Simulation summary

## Ba2CoO6U (Fm-3m), S_O defect, substituted fraction x = 1/24
r²SCAN results
remark: doubtful
substitution energy E_sub: 1.80 eV

## Au3Sb2Sn2 (C2/m), Li_Au defect (7-fold site), substituted fraction x = 1/12
PET-OMAD-S (machine-learned potential) results
substitution energy E_sub: -0.26 eV

## C6NbSi3Ti2 (P3m1), In_Ti defect (site 1 of 2), substituted fraction x = 1/6
PET-OMat-S (machine-learned potential) results
substitution energy E_sub: 2.26 eV

## L12 PdCu3 (Pm-3m), Cr substituting for Pd, 1 in 8
SCAN+rVV10 results
remark: doubtful: it includes the strain energy of another functional's geometry
substitution energy E_sub: 1.11 eV

## Ge2NbSc2Ti (P-4m2), Ta_Sc defect, substituted fraction x = 1/8
WC results
remark: doubtful: it includes the strain energy of another functional's geometry
substitution energy E_sub: 1.10 eV

## RhBO3 (R-3c), Pt substituting for Rh, 1 in 8
PET-OMat-S (machine-learned potential) results
substitution energy E_sub: 1.58 eV

## Ge2LaMgPt (I-4m2), Au_Pt defect, substituted fraction x = 1/5
PBEsol results
substitution energy E_sub: 0.71 eV

## GeHfO4 (P-42_1m), Si_Ge defect, substituted fraction x = 1/4
r²SCAN results
substitution energy E_sub: -2.65 eV

## Ag4Zn (C2/m), Cd_Ag defect, substituted fraction x = 1/24
r²SCAN results
substitution energy E_sub: -0.08 eV

## MgWRh6 (P4/mmm), Ca substituting for Mg, 1 in 4
vdW-DF2 results
remark: doubtful: it includes the strain energy of another functional's geometry
substitution energy E_sub: 0.36 eV

## PtZn3 (Pm-3m), Co_Pt defect, substituted fraction x = 1/8
PBEsol results
substitution energy E_sub: 1.31 eV

## Co5Fe3 (P4mm), Ni_Co defect (site 1 of 5), substituted fraction x = 1/20
r²SCAN results
substitution energy E_sub: 0.27 eV

## Hf2S4Se2Zr, Nb_Zr defect in a sheet, substituted fraction x = 1/4
r2SCAN+rVV10 results
remark: doubtful: it includes the strain energy of another functional's geometry
substitution energy E_sub: 2.40 eV

## SbAsTe3 (Pnma), Bi substituting for Te (next to 1 As and 2 Sb), 1 in 24
vdW-DF results
remark: doubtful: it includes the strain energy of another functional's geometry
substitution energy E_sub: 0.77 eV

## CGeSi2 (Pmc2_1), Pb_Si defect (site 1 of 4), substituted fraction x = 1/16
PBEsol results
remark: doubtful: the cell, or its vacuum, may be too small for this result
substitution energy E_sub: 1.93 eV

## C2N3Ti2W3 (P3m1), O_C defect (next to 6 W), substituted fraction x = 1/8
HSE06 results
remark: doubtful: it includes the strain energy of another functional's geometry
substitution energy E_sub: 1.46 eV